When Ni5PdGa2 (space group Pbam, #55) is calculated with r2SCAN, the states at the Fermi level is 0.55 per eV per atom.

We ran r2SCAN on Ti5P3 (space group Pnma, #62) and found that its mean Bader basin volume (Ti) is 10.8 Å³ and its mean Bader basin volume (P) is 21.1 Å³.

When Mg2Nb2VO8 (space group C2/c, #15) is calculated with r2SCAN+U, the bulk modulus is 151 GPa.

We ran r2SCAN on LaRuPd2Al4 (space group R-3m) and found that its mean Bader basin volume (La) is 25.4 Å³, its mean Bader basin volume (Ru) is 23.9 Å³, its mean Bader basin volume (Pd) is 26.7 Å³ and its mean Bader basin volume (Al) is 10.1 Å³.

When MgTeO4 (space group Pnc2, #30) is calculated with HSE06, the calculated least direct gap is 3.33 eV, the calculated band gap with spin-orbit coupling is 3.34 eV and the calculated least direct gap with spin-orbit coupling is 3.34 eV.

We ran r2SCAN+rVV10 on CsK2Ag2Cl7 (space group I4/mmm) and found that its mean Bader basin volume (Cs) is 33.9 Å³, its mean Bader basin volume (K) is 22.5 Å³, its mean Bader basin volume (Ag) is 15.4 Å³ and its mean Bader basin volume (Cl) is 30.2 Å³.

When LaAuBi2 (space group P4/nmm, #129) is calculated with r2SCAN+rVV10, the interband ε2 (0.5 eV) is 60, the interband ε2 (0.75 eV) is 30, the interband ε2 (1 eV) is 19, the interband ε2 (1.25 eV) is 20, the interband ε2 (1.5 eV) is 29 and the interband ε2 (2 eV) is 25.

We ran r2SCAN+U on Ba2SnVO6 (space group I4/mmm, #139) and found that its hole mass (in the ab plane) is 6.8 m_e and its hole mass (along c) is 7.4 m_e.